compound & symmetry & case & functional & remark & net magnetization [μ_B/atom] & observed \\
\hline
rhombohedral HfVCSi & R3m & at p = 10 GPa & DFT (PBEsol) & - & 0.08 & - \\
tetragonal VSiO4 & I41md & - & AM05 & - & 0.17 & - \\
tetragonal Fe (elemental iron) & I4/mmm & under uniaxial strain of +0.8% in the [100] direction & DFT (PBEsol) & - & 0.00 & Fe (bct, I4/mmm): saturation moment per atom = 2.2 μB (40 K, 0.8 nm film on MgO(001), Au capped, polarised neutron reflection) \\
hexagonal LaCo4In4 & P63/mmc & - & DFT (PBE) & - & 0.00 & - \\
monoclinic PdFeTe2Se2 & P2/m & - & DFT (PBEsol) & - & 0.14 & - \\
tetragonal Mn2Sb (dimanganese antimonide) & P4/nmm & ferromagnetic (100) planes stacked antiferromagnetically & DFT (r2SCAN) & - & 0.00 & Mn2Sb (P4/nmm): saturation moment per atom = 0.624 μB \\
K2AuFeH6 & P4/mmm & - & DFT (r2SCAN) & - & 0.27 & - \\
orthorhombic FeCoC2 & Pmc21 & at the lattice parameters of FeCoB2 & DFT (PBE) & doubtful & 0.11 & - \\